Compound, Case, Theory, Remark, Result
amorphous oxide with a metal composition of In:Ga:Zn = 1:2:1, "Zn atom (neighbours O at 1.85, 1.90 and 2.00 Å; nearest metal Zn at 2.82 Å; 2.08 Å from the defect) at an O vacancy (charge +2; the missing O was bonded to 2 Ga and 1 Zn; nearest metals Zn at 2.1 Å, Ga at 2.3 Å, Ga at 2.9 Å, Ga at 3.0 Å and Zn at 3.7 Å)", r2SCAN, "such values missed their lab check; a learned potential made the glass; the sign means little, as η is near 1", ⁶⁷Zn quadrupole coupling C_Q (eQV_zz/h) 43.1 MHz; EFG asymmetry parameter η 0.85
clean (-111) surface of monoclinic ZrO2, "ordered monolayer of the carboxylic acid C13H23F3O2 (R-COOH → RCOO* + H*, R = 12,12,12-trifluorododecyl, H* on a surface anion), 2.25 molecules/nm², 1 per cell", BEEF-vdW on rev-vdW-DF2 geometries, this kind of calculation missed its lab check; such changes were mostly too negative, "vacuum level shift ΔE_vac on coating, excluding band bending -0.81 eV"
"NH2/NH-terminated β-Si3N4(0001) (6.0 NH2 nm⁻², 6.0 NH nm⁻²)", "band of the antisymmetric N-H stretch of hydrogen-bonded NH2 bonded to Hf and Si (mixed with the N-H stretch of weakly hydrogen-bonded NH2 bonded to Hf and Si; one mode per cell) at the reacting site after the step N-H* + HfI4 → N-HfI3* + HI, computational cell 1.5 nm² in area", rev-vdW-DF2, not checked against measurements; the product may have lower forms, absolute IR intensity A per cell (E-field perpendicular to the surface) 29 km/mol
ordinary near-interface O atom in the a-Al2O3/SnO(001) system, "3.8 Å into the amorphous Al2O3 from interface 1, total charge +1, reaction: O-H → H on another O, sought towards the channel's middle", r²SCAN+rVV10 + harmonic transition-state theory, one path at one site in one model; only H's modes are counted; no tunnelling; not checked against measurements, deuterium kinetic isotope effect (k_H/k_D) on the forward rate constant at 125 °C 3.0; deuterium kinetic isotope effect (k_H/k_D) on the forward rate constant at 400 °C 2.1; hydrogen/deuterium rate ratio of the back reaction at 125 °C 2.9; hydrogen/deuterium rate ratio of the back reaction at 400 °C 2.1